Simulation summary

## TS of the protolysis PtF6(g) + HI(g) → PtF5I(g) + HF(g), triplet path, step 2 of 2
ωB97X-D3(BJ) results
unsigned imaginary frequency νi: 86 1/cm
d(F–I) of the shorter extra bond linking the two reactants: 2.41 Å
Mayer BO (F-I, shorter additional reactant–reactant bond): 0.37
d(F–I) of the longer extra bond linking the two reactants: 2.44 Å
Mayer bond order of the longer additional F-I bond between the two reactants: 0.33
net Hirshfeld charge on the first reactant moiety: -0.65 e

## tungsten diffusion along the [001]-tilt Σ13 (510) symmetric grain boundary in bcc Mo
r2SCAN results
remark: this method missed its lab check; may depend on the cell's width
W interstitial/interstitialcy migration energy, [1-50] direction: 4.04 eV

## InSb (F-43m) with Si on 6.25% of the Sb sites (9.0×10²⁰ cm⁻³), periodic array of neutral dopants, at the undoped r2SCAN+rVV10 lattice, no spin-orbit coupling
LAK on r2SCAN geometries results
remark: the same calculation in HSE06 missed its lab check
increase in the optical gap ΔEg,opt (undoped host, rigid bands, equal hole density): 0.600 eV
m_opt (pristine host, rigid-band model, equal hole density): 0.405 mₑ
rigid-band unscreened plasma energy of the pristine host at equal hole density: 1.75 eV

## (0001) surface of α-quartz SiO2 bearing 9.7 geminal silanols per nm², with 0.7 HF per nm² added, recoil ejection of H2O from the surface, kick along the outward normal to the group H2O as a whole, which has no covalent bonds to the surface and whose O lies 0.68 Å below the highest atom, 1.44 nm² cell at 0 K
HSE06 on r2SCAN geometries results
remark: not checked against measurements
energy to remove a neutral H2O fragment to infinity without any relaxation: 0.68 eV

## product complex of the gas-phase reaction Al(CH3CH(CH3)O)(CH3)2 + Si(NH2)(OSiH3)3 → Al(CH3CH(CH3)O)(CH3)(NH2) + Si(CH3)(OSiH3)3, singlet; second reactant: a molecular model of an amino group on oxide; surface modeled: silicon oxynitride
r2SCAN-D4//ωB97X-D3(BJ) results
remark: not checked against measurements
H − H(separated reactants) at 298 K: -126.5 kJ mol⁻¹

## Ti substituting for Hf at the (110) twin boundary in monoclinic HfO2, substituting on the most open Hf site, charge 0, one solute atom per 1.15 nm²
r2SCAN results
remark: not checked against measurements
impurity segregation energy with respect to a substitutional lattice site in bulk HfO2 (negative if bound): -0.36 eV

## one N2 molecule on free-standing graphene with a six-atom pore (one ring)
RPBE-D3(0) on r2SCAN+rVV10 geometries results
remark: r2SCAN+rVV10 missed its lab check on the few such cases measured; one such state, which may not be the lowest
energy relative to the free gas when chemisorbed: -3.25 eV

## bixbyite In2O3 in Ia-3, C on O's site next to Ga on In's site, charge +2, C1 symmetry, local vibrational mode: the 2nd highest of 3 found about its light atoms
r2SCAN results
fractional contribution of the defect's carbon atom to the kinetic energy of the mode: 0.60
mode kinetic energy fraction on O at 1.27 Å from the defect C atom (higher value of 2 such neighbors): 0.20
kinetic energy distribution (KED) fraction for the more weakly contributing of 2 O atoms located 1.27 Å from the defect C: 0.19
tilt of the defect C atom's oscillation direction away from ⟨100⟩: 8 degrees

## surface-bound Al(N(CH3)2)2(Me-amd) on RhAl(110) terminated by both aluminum and rhodium atoms, Me-amd: N,N'-dimethylacetamidinate
rev-vdW-DF2 results
remark: this method missed its lab check on binding energies
ΔG_ads (harmonic approximation, 300 °C, 10 Pa): -0.29 eV
ΔG_ads (harmonic approximation, 400 °C, 10 Pa): 0.09 eV

## In-Ga-O in the amorphous phase (In:Ga at. ratio 1:2), Ga atom (bonded to 4 O; to 5 O without the defect; 3.63 Å from the defect) at interstitial H (charge +1; as a hydroxyl; nearest metals Ga at 2.2 Å, Ga at 2.4 Å, Ga at 2.5 Å, In at 2.9 Å and Ga at 3.3 Å)
r2SCAN results
remark: such values missed their lab check; a learned potential made the glass
⁷¹Ga quadrupole coupling constant (C_Q): 24.9 MHz
electric field gradient asymmetry parameter: 0.34

## free-standing rutile (P42/mnm) GeO2(101) slab with 6 cation layers, in-plane lattice relaxed, with areas as cut, bare
one-shot HSE06 on r2SCAN+rVV10 orbitals and geometries results
remark: this method missed its lab check; the k-mesh can miss a band edge
ionisation energy I from bulk Ev (mean of top and bottom faces): 8.88 eV

## monoclinic zirconium oxide in P2_1/c, monoclinic, N_i defect, net spin 0 μB at charge +3 and 1 μB at charge +2
r2SCAN results
remark: from an extrapolated curve; such barriers missed their lab check, and real ones can be far lower
ΔEb for electron capture, q = +3 (classical, from potential energy curves along the configuration coordinate): 1.40 eV

## hydroxylated α-Al2O3(0001), with 15.3 bridging OH per nm², band of the Al-O stretch of OH bonded to two Al (the higher in wavenumber of 2 such; 3 modes per cell) at the reacting site after the step O-H* + Hf(MeCp)2Me(OMe) → O-Hf(MeCp)2(OMe)* + CH4, 1.4 nm² cell
rev-vdW-DF2 results
remark: such values missed their lab check in r2SCAN+rVV10; the product may have lower forms
intensity-weighted centroid of the harmonic frequencies: 703 1/cm

## amorphous 10:1:1 indium-gallium-zinc oxide, O atom (bonded to 2 In and 1 Zn; 2.65 Å from the defect) at interstitial H (charge -1; as H on metal; nearest metals In at 1.9 Å, In at 2.0 Å, Zn at 2.5 Å, In at 3.0 Å and In at 3.6 Å)
r2SCAN results
remark: not checked against measurements; a learned potential made the glass; usually not the lowest form at this charge; without the cell's charged background, about 0.2 eV higher per unit of positive charge; with the core hole its sign may differ
initial-state O 1s core-level shift (CLS) from the mean O binding energy in the defect-free film: -0.73 eV
initial-state O 1s core-level binding energy shift relative to the same atom in the defect-free structure: -0.25 eV

## wurtzite ZnO with Mn on 33.3% of the cation sites, stress-free, one quasi-random Zn32Mn16O48 cell, lowest unconstrained path found for polarization reversal in 48 formula units
HSE06 on r2SCAN+rVV10 geometries results
remark: an electronic state is unsure; a structure has almost no gap, so the k-mesh may be too coarse
computed band gap (at the transition state): 0.85 eV

## 4H-carborundum in P6_3mc, hexagonal, C_i-Mg_Si complex, 4H polytype, charge +1, spin 1/2, on the quasi-cubic site of Si, about Cs symmetry, nucleus: C with 3 C at 1.52 to 1.66 Å and 1 Mg at 1.91 Å, part of the defect and with the most spin
PBEsol on HSE06 geometries results
¹³C isotropic hyperfine parameter a_iso: 136 MHz
axial component b of the carbon-13 hyperfine tensor (A∥ = a + 2b): 45.8 MHz
atomic spin population (Voronoi partitioning): 0.430 electrons

## breaking of the Si-N bond by F⁻(aq) in silicon nitride modeled as the cluster SiF3-NHSiH3, 4 further explicit waters, etchant at 1 mol/L, associative path
ωB97M-V/SMD//B3LYP-D4 results
remark: this method missed its lab check
electronic complexation energy (reactant complex minus separated reactants): -36.4 kJ mol⁻¹
ΔE‡_el (separated reactants → TS1, Si-F bond formation): -34.7 kJ mol⁻¹
electronic energy of intermediate 1 (adduct) referenced to the infinitely separated reactants: -107.5 kJ mol⁻¹
E_elec of the Si–O bond-forming transition state TS2 relative to the sum of the isolated reactant energies: -71.2 kJ mol⁻¹
electronic energy of the second reaction intermediate (adduct) measured from the reactants at infinite separation: -84.8 kJ mol⁻¹
E_rel of TS3 (2 H transfers, electronic energy, zero at isolated reactants): -62.0 kJ mol⁻¹

## alpha-gallium mononitride, F_N-As_N complex, charge +1, spin 1/2, about C1 symmetry, nucleus: Ga with 4 N at 1.94 to 1.96 Å, 3.15 Å from the atom with the most spin
DD-PBE0 on HSE06 geometries results
remark: this charge is never the stable one
⁶⁹Ga nuclear quadrupole coupling eQV_zz/h: 5.45 MHz
atomic spin population (Voronoi partitioning): 0.007 electrons

## clean Ge(001)-(2×1) surface, reaction PH2C(CH3)3(g) → PHC(CH3)3* + H* (dissociative adsorption) at neighbouring atoms of two dimers in one row (bare Ge and bare Ge), 2.56 nm² cell
transition-state theory on r2SCAN+rVV10 results
remark: this method missed its lab check on barriers
log10 of the surface reaction rate constant in s⁻¹, starting from the adsorbed state, at 300 °C: 6.4
log10 of the surface reaction rate constant in s⁻¹, starting from the adsorbed state, at 400 °C: 7.4
log10 of the surface reaction rate constant in s⁻¹, starting from the adsorbed state, at 500 °C: 8.1

## amorphous 2:1:3 indium-gallium-zinc oxide, O atom (bonded to 1 In, 1 Ga and 1 Zn; 3.21 Å from the defect) at an O vacancy holding one H (charge -1; as H on metal; the missing O was bonded to 1 Ga and 3 Zn; nearest metals Ga at 1.8 Å, Zn at 1.9 Å, Zn at 2.5 Å, Zn at 2.9 Å and Zn at 3.3 Å)
r2SCAN results
remark: such values missed their lab check; a learned potential made the glass; it may ionize in a larger cell; metals trap two of the electrons, and in HSE06 such forms are almost never as stable as charge +1
¹⁷O QCC (C_Q): 5.19 MHz
electric field gradient asymmetry parameter: 0.49

## TiO2 in P42/mnm, rutile-type structure, in tension along [001], other stresses relaxed
r2SCAN results
remark: past the first instability in r2SCAN
true tensile stress σ at ε = 15%: 38.1 GPa
true tensile stress σ at ε = 17.5%: 41.7 GPa
true tensile stress σ at ε = 20%: 44.6 GPa
true tensile stress σ at ε = 22.5%: 47.0 GPa
true tensile stress σ at ε = 25%: 48.8 GPa
true tensile stress σ at ε = 27.5%: 50.3 GPa

## β-Si3N4(0001) with 6.0 NH2 and 6.0 NH per nm², gain peak (mostly the scissor of NH2 bonded to Si) in the infrared difference spectrum (after less before, reacting groups only, field normal to the surface, 20 cm-1 line width) of the step Ru(dmbd)(CO)3 → Ru(dmbd)(CO)2* + CO (dmbd = 2,3-dimethylbutadiene), 1.5 nm² cell
r2SCAN+rVV10 results
remark: not checked against measurements; the product may have lower forms
height-matched single-line IR intensity gained per simulation cell: 25 km/mol

## B1 lead sulphide, Mg_Pb defect
HSE06 results
shortest Mg–S bond length, q = 0: 2.65 Å
Mg dopant offset from the lattice site at q = 0: 0.00 Å

## amorphous 2:3:1 indium-gallium-zinc oxide, O atom (bonded to 1 In, 2 Ga and 1 Zn; 2.76 Å from the defect) at an O vacancy holding two H (charge +2; as one H on metal and a hydroxyl; the missing O was bonded to 2 In and 1 Ga; nearest metals Ga at 1.8 Å, In at 2.1 Å, In at 2.5 Å, Ga at 2.9 Å and Zn at 3.1 Å)
r2SCAN results
remark: such values missed their lab check; a learned potential made the glass
¹⁷O QCC (C_Q): 3.16 MHz
electric field gradient asymmetry parameter: 0.39

## diamond cubic Si in Fd-3m, As on Si's site next to interstitial Ni, net spin 0 μB at charge +1 and 1 μB at charge 0
HISS results
remark: the pair isn't bound at some charges; depends on the cell's size; such barriers missed their lab check, and real ones can be far lower
Marcus-theory energy barrier to electron capture, initial charge +1: 0.00 eV

## β-Ga2O3 in C2/m, Au on Ga's site, on the Ga site with 6 O neighbours at a mean 2.00 Å, net spin 1 μB at charge -1 and 0 μB at charge -2
r2SCAN results
remark: it has rearranged away from the named sites; this method missed its lab check
(−/2−) double acceptor level above the valence band: 2.71 eV
(−/2−) double acceptor level below the conduction band: 0.31 eV

## In-Zn-O in the amorphous phase (In:Zn at. ratio 5:1), O atom (bonded to 2 In and 2 Zn; 3.59 Å from the defect) at an O vacancy (charge +2; the missing O was bonded to 3 In and 1 Zn; nearest metals In at 2.2 Å, In at 2.3 Å, Zn at 2.7 Å, In at 2.7 Å and In at 3.4 Å)
r2SCAN results
remark: such values missed their lab check; a learned potential made the glass
¹⁷O QCC (C_Q): 1.25 MHz
electric field gradient asymmetry parameter: 0.70

## gaseous Al(EtCp)Me, name: (ethylcyclopentadienyl)(methyl)aluminium
binary-encounter-Bethe (BEB) theory on Hartree-Fock orbitals with an ωB97M-V threshold results
remark: this method missed its lab check
maximum total electron-impact ionization cross section: 22.4 Å²

## Ir-Al compound IrAl in Pm-3m, cubic, Ar_i defect, most stable site, Ar next to 4 Al and 2 Ir, Ar taken from Ar gas
RPBE on rescaled r2SCAN geometries results
remark: not checked against measurements; the real crystal is probably full of vacancies, unlike this ideal one; the small cell strains the interstitial, raising its energy
dissolution energy neglecting zero-point vibrations: 14.31 eV
ZPE-corrected solution energy (ZPE from r2SCAN): 14.38 eV

## O vacancy with added 2 F near the interface of Al-doped HfO2/SiO2 on Si(001), 0.5 Å into the amorphous SiO2 from interface 2, the first interface of SiO2 with HfO2
r2SCAN results
remark: one site in one model; not checked against measurements
energy released on binding 2 free F atoms at constant charge 0: 10.50 eV
binding energy relative to 2 atomic F (positive if bound), EF = 0 at the Si VBM: 10.50 eV
binding energy relative to 2 free F atoms (positive if bound), Fermi level at mid-gap of Si: 10.50 eV
Eb relative to 2 isolated F atoms (Eb > 0 if bound), EF at the conduction band minimum of Si: 10.50 eV

## gaseous Mo(O)MeCl, name: chloro(methyl)oxomolybdenum
G0W0@ωB97X-D3(BJ)//ωB97X-D3(BJ) results
remark: not checked against measurements
binding energy of occupied level 13 counted down from the HOMO, degenerate levels counted once: 14.6 eV
binding energy of occupied level 14 counted down from the HOMO, degenerate levels counted once: 14.7 eV
binding energy of occupied level 15 counted down from the HOMO, degenerate levels counted once: 22.2 eV
binding energy of occupied level 16 counted down from the HOMO, degenerate levels counted once: 24.5 eV
binding energy of occupied level 17 counted down from the HOMO, degenerate levels counted once: 28.4 eV

## clean SnO2(110) (rutile), ligand transfer O* + CF4 → O-CF3* + F*, which hands F to a top Sn atom (originally bonded to 5 O), 1.29 nm² cell
transition-state theory on rev-vdW-DF2//r2SCAN+rVV10 results
remark: not checked against measurements; sensitive to the slab's thickness
log10 of the gas-surface reaction rate per open site in s⁻¹ at 1 Torr and 150 °C, gas phase as the initial state: -16.4
log10 of the gas-surface reaction rate per open site in s⁻¹ at 1 Torr and 250 °C, gas phase as the initial state: -12.8
log10 of the gas-surface reaction rate per open site in s⁻¹ at 1 Torr and 350 °C, gas phase as the initial state: -10.4
log10 of the surface reaction rate constant in s⁻¹ at 150 °C, from the adsorbed state: -9.0
log10 of the surface reaction rate constant in s⁻¹ at 250 °C, from the adsorbed state: -4.9
log10 of the surface reaction rate constant in s⁻¹ at 350 °C, from the adsorbed state: -2.2